Calculated properties

According to r2SCAN, Rb3Cr2O2F7 (space group C2/c) has a net magnetization of 0.29 μB per atom.

At the PBE level, LaYAl$_{2}$O$_{6}$ (space group I$\bar{4}$2m) (+1% equibiaxial strain in (100)) shows a theoretical lowest direct band-gap energy E$_{dir}$ of 3.606 eV.

At the PBE level, Y$_{2}$HgP$_{2}$Br$_{2}$ (space group R3m) shows a formation energy from the elements of -1.13 eV atom⁻¹.

At the PBEsol level, Pt$_{2}$PdNiGe$_{4}$ (space group Pm) shows a DOS within ~0.2 eV of E$_{F}$ of 0.307 states/eV per atom.

According to PBE, chalcopyrite silver gallium sulfide (space group I$\bar{4}$2d) (+1% equibiaxial strain in (001)) has a lowest zone-center optical phonon frequency (negative if imaginary) of 35.10 1/cm.

According to PBEsol, MgCo$_{6}$Ga$_{6}$ (space group P6/mmm) has a formation energy from the elements of -0.24 eV atom⁻¹.

At the PBEsol level, W$_{2}$MoSi$_{6}$ (space group C222) (at 2.5 gigapascals) shows an atomic volume of 13.2 Å³ per atom.

At the HSEsol level, Sc$_{2}$AlN$_{3}$ (space group P$\bar{3}$m1) shows a theoretical lowest direct band-gap energy E$_{dir}$ of 2.984 eV.

At the PBEsol level, Na$_{2}$KTlF$_{6}$ (space group Fm$\bar{3}$m) shows a crystallographic density D$_{x}$ of 3.474 g cm⁻³, an average nearest-neighbour interatomic distance of 2.399 Å, a lattice parameter a of 9.171 Å and an average of the 6 shortest interatomic distances from the Tl site of 2.153 Å.

According to r2SCAN, PbCaTi$_{2}$O$_{6}$ (space group P4/mmm) has an atomic volume of 11.9 Å³ per atom.

According to PBEsol, Ag$_{3}$Co$_{3}$Sn$_{2}$ (space group Pm) has an average of the 12 shortest interatomic distances from the Co site of 2.769 Å.

At the PBE level, V$_{5}$Pd$_{9}$As$_{7}$ (space group Amm2) shows a lattice parameter a of 3.740 Å, a unit cell dimension b of 27.08 Å and a lattice parameter c of 6.505 Å.

At the r2SCAN level, a sheet of W3S5Se (remark: doubtful) shows an electron affinity χ of 3.78 eV.

According to PBEsol, ordered Hf$_{0.75}$Zr$_{0.25}$O$_{2}$ (space group I$\bar{4}$2m) (+1% axial strain in the [001] direction) has an average transverse strain of -0.105 %.

At the rigid-ion Morse (force field) level, TiGeO$_{4}$ (space group Cmmm) (at 7.5 gigapascals) shows an atomic volume of 9.7 Å³ per atom.

According to PBE, MgZnSiO4 (space group C2/m) (-3% uniaxial strain along [010]) has an energy difference ΔE with respect to the unstrained lattice of 2.574 meV per atom and a uniaxial stress (tension positive) of -2.778 GPa.